Calculated properties

gaseous RuI4, name: ruthenium tetraiodide
functional: CCSD(T)//ωB97X-D3(BJ)
remark: not checked against measurements
vertical ionization energy: 8.14 eV
adiabatic ionization energy: 8.25 eV

Si2H6 on the Ru(0001) surface covered by one monolayer of H occupying fcc threefold hollows, intact molecule, surface coverage 0.99 nm^-2
functional: r2SCAN+rVV10
remark: some Bader basins are ill defined
net Bader charge on the adsorbate: -0.01 e

S impurity in a Σ3 [1-10](112) symmetric tilt boundary of FCC Cu, substitutional (Cu replaced), solute loading 1.6 atoms per nm²
functional: DFT (r2SCAN)
shortest S-Cu distance: 2.41 Å
Bader charge of the S solute: -0.77 e
expansion normal to the boundary, relative to the clean one: 0.11 Å

bare W(110) surface, tetrakis(tert-butoxo)hafnium adsorbed on a full inhibitor layer of acetic acid (bound by AcOH → C2H3O2* + ½ H2; 7.4 per nm²), less one molecule per cell,, in-plane cell area 1.48 nm², pressure of the gas 10 Pa
functional: transition-state theory on rev-vdW-DF2//r2SCAN+rVV10
remark: not checked against measurements; with estimated vibrations
log10 of the equilibrium fractional coverage by the intact molecule, ignoring reactions (250 °C): -12.9

tantalum disilicide (space group P6222, #180), Ta_i
functional: LAK + defect scattering theory
remark: not checked against measurements; less reliable, as a host atom has left its site
residual resistivity in the dilute limit (averaged over directions): 70.2 μΩ cm per at.%

OH-terminated amorphous SiO2 (4.1 OH nm⁻²), reaction O-H* + HfCp(NMe2)3 → O-Hf(C5H5)(NMe2)2* + HNMe2 (HfCp(NMe2)3 = (cyclopentadienyl)tris(dimethylamido)hafnium) at a full inhibitor layer of acetic acid (bound by AcOH + OH* → C2H3O2* + H2O; 3.4 per nm²), in-plane cell area 1.45 nm², pressure of the gas 10 Pa
functional: transition-state theory on ωB97M-V//r2SCAN+rVV10
remark: not checked against measurements; an unconfirmed saddle; one patch of a glass that a learned potential made; the slab has a lower form; with estimated vibrations
log10 of the net rate per site in s⁻¹, ignoring competing reactions (150 °C): -1.6
log10 of the net rate per site in s⁻¹, ignoring competing reactions (250 °C): -2.3
log10 of the net rate per site in s⁻¹, ignoring competing reactions (350 °C): -2.7

Al substituting for Co at the Σ5 (310)[001] symmetric tilt grain boundary in fluorite CoSi2, solute coverage 1.12 atoms/nm²
functional: PBEsol + Landauer transport
remark: the same calculation in r2SCAN missed its lab check on pure metals' clean boundaries; a lower structure may exist; may not be converged
specific resistance added to the clean boundary's: 0.15 fΩ m²
specific resistance: 2.37 fΩ m²
mean electron reflection probability: 65.7 %
Landauer conductance per area: 0.2770 ×10¹⁵ S/m²

gas-phase dissociative electron attachment e⁻ + C5F10O → i-C3F7 + CF3CO⁻, parent molecule: perfluoro(3-methyl-2-butanone)
functional: ωB97M-V//ωB97X-D3(BJ)
remark: not checked against measurements
thermochemical threshold energy at 0 K: 1.70 eV